First-principles data

According to r2SCAN+U+rVV10 shifted to the HSE06 gap, Br6 Rb1 Sr1 V1 [P3̄1c] has a direct absorption onset at α = 1 μm⁻¹ of 2.91 eV, a theoretical blueshift of the absorption onset from the bandgap of 0.10 eV, a direct absorption onset at α = 10 μm⁻¹ of 4.96 eV, an α_dir(589 nm) of 0.00 per μm and a theoretical maximum power conversion efficiency of a 0.5 μm thick solar cell from direct absorption of 4.1 %.

According to r2SCAN+rVV10, C15 CsBi₂ has a theoretical E_g^SOC of 0.00 eV. When it is measured, the band gap is 0 eV (a metal, no gap).

At the DFT (r2SCAN) level, CuAl₂O₄ (copper aluminate) [I4₁/amd] shows a hole effective mass in the ab plane of 1.3 m_0 and a c-axis hole mass m_h,c of 3.8 m_0.

At the DFT (r2SCAN) level, Au1 Ba2 Pt1 [P2₁/m] shows a R(450 nm) of 42 %, a R(550 nm) of 37 %, a R(633 nm) of 40 % and a R(650 nm) of 39 %.